Simulation summary

## La2ZrTiO7 [Imma], neutral La-on-Ti antisite, 44-atom cell
r2SCAN+rVV10 results
total spin moment ms of the cell: 0.998 μB
maximum site-projected spin moment: 0.301 μB

## Sr2Sb2O2S3 [C2/m], neutral Sb_i, 27-atom cell
PBEsol results
remark: doubtful: the moment doesn't fit the electron count, so bands are partly filled on this k-mesh
total spin moment ms of the cell: 0.726 μB
maximum site-projected spin moment: 0.091 μB

## K2SrThS4 [P2/m], neutral V_K (site 1 of 2), 48-atom cell
PBEsol results
remark: doubtful
total spin moment ms of the cell: 0.399 μB
maximum site-projected spin moment: 0.100 μB

## Li8N2Te [I4_1md], Cl_Te, 1 in 4
r2SCAN+D4 results
total spin moment ms of the cell: 1 μB
maximum site-projected spin moment: 0.051 μB

## K2NiF4-type Ca2SiO4 [I4/mmm], W substituting for Ca, 1 in 10
BEEF-vdW results
total spin moment ms of the cell: 1.999 μB
maximum site-projected spin moment: 1.470 μB

## Fr2MgH4 [I4/mmm], neutral V_H (6-fold site), 35-atom cell
BLYP results
total spin moment ms of the cell: 1 μB
maximum site-projected spin moment: 0.024 μB

## V2TiMoS8 [Pmm2], Cd_V (site 2 of 2), 1 in 4
HISS results
total spin moment ms of the cell: 5.222 μB
maximum site-projected spin moment: 1.124 μB

## 21R-SiC, In_Si (site 5 of 7), 14.3% In
PBEsol results
remark: doubtful
total spin moment ms of the cell: 0.210 μB
maximum site-projected spin moment: 0.126 μB

## MgAu2F8 [P2_1/c], Ag_Mg, 1 in 4
PBEsol results
total spin moment ms of the cell: 1 μB
maximum site-projected spin moment: 0.468 μB

## SrAl4O7 [C2/c], Na_Al (site 1 of 2), 1 in 8
r2SCAN+rVV10 results
total spin moment ms of the cell: 2 μB
maximum site-projected spin moment: 0.680 μB

## BeZnSe2 [P-4m2], neutral V_Zn, 32-atom cell
r2SCAN results
remark: doubtful: the moment doesn't fit the electron count, so bands are partly filled on this k-mesh
total spin moment ms of the cell: 1.624 μB
maximum site-projected spin moment: 0.183 μB

## HgRhF6 [R-3], neutral Hg_i, 32-atom cell
LDA results
total spin moment ms of the cell: 2 μB
maximum site-projected spin moment: 0.377 μB

## In2Ga3Al3N8 [R3m], C substituting for N (site 1 of 8), 3.12% C
HSE06 results
remark: doubtful
total spin moment ms of the cell: 1 μB

## tugtupite (Na4BeAlSi4O12Cl), neutral V_Si, 46-atom cell
PBEsol results
total spin moment ms of the cell: 4 μB
maximum site-projected spin moment: 1.002 μB

## ZnIn2S4, Hg_In (4-fold site) in a sheet, 1 in 8
r2SCAN+rVV10 results
remark: doubtful: the moment doesn't fit the electron count, so bands are partly filled on this k-mesh
total spin moment ms of the cell: 0.556 μB
maximum site-projected spin moment: 0.094 μB

## InGa2Al3P6 [P3m1], neutral V_P (next to 3 Al and 1 Ga), 48-atom cell
r2SCAN+rVV10 results
remark: doubtful
total spin moment ms of the cell: 0.996 μB

## Al2BiSbO8 [Cmmm], Hg substituting for Al, 1 in 4
TASK results
remark: doubtful
total spin moment ms of the cell: 0.499 μB
maximum site-projected spin moment: 0.113 μB

## YSbS3 [P2_1/m], Si_Sb, 1 in 6
Hartree-Fock results
total spin moment ms of the cell: 1 μB
maximum site-projected spin moment: 0.300 μB

## Ba2CrNbO6 [Fm-3m], neutral V_Ba, 40-atom cell
r2SCAN+rVV10 results
remark: not the ground state
total spin moment ms of the cell: 10 μB
maximum site-projected spin moment: 2.228 μB

## orthorhombic SiS2 [Ibam], Mg substituting for Si, 1 in 12
rVV10 results
total spin moment ms of the cell: 1.929 μB
maximum site-projected spin moment: 0.181 μB

## In4Ga3BP8 [P2], neutral V_In (site 2 of 4), 32-atom cell
r2SCAN results
remark: doubtful: the moment doesn't fit the electron count, so bands are partly filled on this k-mesh
total spin moment ms of the cell: 1.571 μB
maximum site-projected spin moment: 0.306 μB

## thortveitite-type Sc2Ge2O7 [C2/m], Li substituting for Ge, 25% Li
r2SCAN results
total spin moment ms of the cell: 3 μB
maximum site-projected spin moment: 0.733 μB

## IrAsTe [Pmn21], neutral As vacancy, 24-atom cell
MGGAC results
remark: doubtful
total spin moment ms of the cell: 0.226 μB
maximum site-projected spin moment: 0.063 μB

## HgZn7S4Te4 [P3m1], As_Te (site 4 of 4), 1 in 12
MS-B86bl results
remark: doubtful
total spin moment ms of the cell: 0.252 μB
maximum site-projected spin moment: 0.043 μB

## CaNi2RuO6 [R3], In_Ru, 1 in 4
HSE06 results
total spin moment ms of the cell: 19 μB
maximum site-projected spin moment: 1.834 μB

## YSc3Al2N6 [P-3m1], neutral V_Y, 48-atom cell
BLYP results
remark: doubtful: the moment doesn't fit the electron count, so bands are partly filled on this k-mesh
total spin moment ms of the cell: 1.883 μB
maximum site-projected spin moment: 0.220 μB

## CaY2O4 [Cmcm], Sr_Y, 1 in 8
r2SCAN results
total spin moment ms of the cell: 1 μB
maximum site-projected spin moment: 0.489 μB

## Cd7ZnSe5Te3 [Pm], As substituting for Se (site 2 of 5), 1 in 10
EV93 results
remark: doubtful
total spin moment ms of the cell: 0.360 μB
maximum site-projected spin moment: 0.091 μB

## Cs2NaTlF6 [Fm-3m], Au_Tl, 1 in 4
LDA results
total spin moment ms of the cell: 1.999 μB
maximum site-projected spin moment: 1.035 μB

## Cu2PtC6N8H6 [P-3m1], neutral V_H, 69-atom cell
vdW-DF-C09 results
total spin moment ms of the cell: 1 μB
maximum site-projected spin moment: 0.502 μB

## Zn2HfO4 [Imma], neutral V_Zn (4-fold site), 28-atom cell
LDA results
remark: doubtful: the moment doesn't fit the electron count, so bands are partly filled on this k-mesh
total spin moment ms of the cell: 1.51 μB
maximum site-projected spin moment: 0.404 μB

## AcOBr [P4/nmm], Se substituting for Br, 6.25% Se
PBEsol results
total spin moment ms of the cell: 1 μB
maximum site-projected spin moment: 0.567 μB